{"compound": "ZnGeO3", "space_group": "R32", "method": "DFT (r2SCAN)", "lowest Γ-point phonon frequency excluding acoustic modes (imaginary reported as negative) [cm^-1]": 96.21, "mean phonon thermal conductivity κ_ph at a temperature of 300 K [W m-1 K-1]": 7.813, "300 K lattice thermal conductivity (LTC) transverse to the c axis [W m-1 K-1]": 6.875, "average κ_L at 300 K (isotopically pure) [W m-1 K-1]": 7.950}
{"compound": "Y4CuAg3Sn2", "space_group": "Cm", "method": "DFT (LDA)", "remark": "doubtful: it includes the strain energy of another functional's geometry", "energy relative to the composition-weighted average of Y2Cu2Sn and Y2Ag2Sn in their Cmmm forms [meV atom⁻¹]": 7.814}
{"compound": "GaAl4As5", "space_group": "R3m", "method": "GAM", "hole effective mass (harmonic mean over directions) [m₀]": 0.192}
{"compound": "InGa3AsBi3", "space_group": "R3m", "method": "PET-OMAD-S (machine-learned potential)", "remark": "without LO-TO splitting", "highest phonon wavenumber at q = 0 (without LO–TO splitting) [cm^-1]": 230}
{"compound": "Ba3S2Se", "space_group": "P-3m1", "method": "GLLB-SC", "calculated E_gap [eV]": 4.29}
{"compound": "HfMoCN", "space_group": "P31m", "method": "PET-OMAD-S (machine-learned potential)", "C44 [GPa]": 152.6, "ν (Hill average)": 0.297, "longitudinal acoustic velocity (polycrystalline average) [km/s]": 6.318, "transverse acoustic velocity v_T in polycrystalline form [km/s]": 3.397, "θ_D from the mean sound velocity [K]": 497.6}
{"compound": "In5Ga3As8", "space_group": "R3m", "method": "DFT (r2SCAN)", "lowest Γ-point phonon frequency excluding acoustic modes (imaginary reported as negative) [cm^-1]": 24.72, "mean phonon thermal conductivity κ_ph at a temperature of 300 K [W m-1 K-1]": 14.30, "300 K lattice thermal conductivity (LTC) transverse to the c axis [W m-1 K-1]": 15.39, "κ_ph ∥ c at 300 K [W m-1 K-1]": 12.13, "average κ_L at 300 K (isotopically pure) [W m-1 K-1]": 14.38}
{"compound": "YAgSSe", "space_group": "Cmm2", "method": "DFT-PBEsol", "lowest Γ-point phonon frequency excluding acoustic modes (imaginary reported as negative) [cm^-1]": 42.35}
{"compound": "ScCu2GaO4", "space_group": "P-3m1", "method": "DFT (r2SCAN)", "volume [Å³/atom]": 11.9}
{"compound": "BeCd2Zn2Se5", "space_group": "Imm2", "method": "DFT (r2SCAN)", "hole effective mass (harmonic mean over directions) [m₀]": 0.302}
{"compound": "GaAl3As2Sb2", "space_group": "P3m1", "method": "hybrid DFT (HSE06)", "volume [Å³/atom]": 26.1}
{"compound": "Cs2HgBr", "space_group": "Cmcm", "method": "DFT (r2SCAN)", "volume [Å³/atom]": 51.1}
{"compound": "MgZnPbSnS4", "space_group": "P2/m", "system": "-1.2% uniaxial strain along [010]", "method": "DFT (r2SCAN)", "cell length a [Å]": 6.757, "unit cell dimension b [Å]": 3.824, "c lattice constant [Å]": 6.912, "volumetric mass density [g/cc]": 5.352, "mean nearest-neighbour (NN) spacing [Å]": 2.681, "d_min(Pb–first shell) [Å]": 2.938}
{"compound": "MgGeBi2", "space_group": "I-42d", "method": "PET-OMAD-S (machine-learned potential)", "ΔE_f [eV atom⁻¹]": 0.11}
{"compound": "Sn2NbS3Se3", "space_group": "P3m1", "system": "at 2 GPa", "method": "r2SCAN+D3(BJ)", "near-Fermi-level density of states (DOS, window half-width ≈ 0.2 eV) [states/eV per atom]": 0.269}
{"compound": "Hf3ZrCN3", "space_group": "Pm-3m", "system": "+1.6% biaxial strain in the (110) plane, other dimensions held", "method": "r2SCAN+SOC", "near-Fermi-level density of states (DOS, window half-width ≈ 0.2 eV) [states/eV per atom]": 0.280}
{"compound": "InGa4P2As3", "space_group": "R3m", "method": "PET-MAD-S 1.6 (machine-learned potential)", "lowest Γ-point phonon frequency excluding acoustic modes (imaginary reported as negative) [cm^-1]": 42.14}
{"compound": "MnCr2S4", "space_group": "P-1", "system": "on the lattice of MnCr2Se4", "method": "DFT (LDA)", "net spin moment [Bohr magnetons per atom]": 0.00, "expt.": "unstrained MnCr2S4 (spinel, Fd-3m): saturation moment per atom 0.171 μB (canted Yafet-Kittel spin structure)"}
{"compound": "TiMnCoSn", "space_group": "F-43m", "system": "+1.5% biaxial strain in the (001) plane", "method": "DFT (r2SCAN)", "volume [Å³/atom]": 13.9}
{"compound": "TiV5Sn2", "space_group": "P-4m2", "method": "hybrid DFT (HSE06)", "calculated E_gap [eV]": 0.00}
{"compound": "LaMnFeGe2", "space_group": "I-4m2", "method": "HSE03", "calculated E_gap [eV]": 0.00}
{"compound": "Ta2Ni4AlGe5", "space_group": "I4/mmm", "method": "hybrid DFT (HSE06)", "ΔE_f [eV atom⁻¹]": -0.13}
{"compound": "Cs2LiAlCl6", "space_group": "Fm-3m", "system": "at 1.5 GPa", "method": "PBE0-1/3", "calculated E_gap [eV]": 6.92}
{"compound": "BaPt4Zn", "space_group": "F-43m", "method": "DFT (LDA)", "ΔE_f [eV atom⁻¹]": -0.35}
{"compound": "GaSb", "space_group": "R-3m", "system": "+1% uniaxial strain along [0001]", "method": "PET-MAD-S 1.6 (machine-learned potential)", "E_strain [meV atom⁻¹]": 0.755, "uniaxial stress σ (positive in tension) [GPa]": 0.848}
{"compound": "LiAgS", "space_group": "F-43m", "system": "on the lattice of LiAgSe", "method": "hybrid DFT (HSE06)", "calculated E_gap [eV]": 1.47}
{"compound": "ZrTiV2O8", "space_group": "P1", "method": "MVS", "net spin moment [Bohr magnetons per atom]": 0.17}
{"compound": "Na2In2S3Te", "space_group": "C2", "method": "DFT (LDA)", "volume [Å³/atom]": 26.9}
{"compound": "Na2ZnO2", "space_group": "R-3m", "method": "hybrid DFT (HSE06)", "remark": "doubtful", "hole effective mass (harmonic mean over directions) [m₀]": 2.783}
{"compound": "Ba2AuCu", "space_group": "Amm2", "method": "hybrid DFT (HSE06)", "near-Fermi-level density of states (DOS, window half-width ≈ 0.2 eV) [states/eV per atom]": 0.627, "mean Fermi speed [10⁵ m/s]": 4.700}
{"compound": "VPtS3Te", "space_group": "P3m1", "method": "r2SCAN+rVV10", "remark": "without LO-TO splitting", "highest phonon wavenumber at q = 0 (without LO–TO splitting) [cm^-1]": 345}
{"compound": "LaOsSi3", "space_group": "I4mm", "method": "hybrid DFT (HSE06)", "remark": "without LO-TO splitting", "highest phonon wavenumber at q = 0 (without LO–TO splitting) [cm^-1]": 405}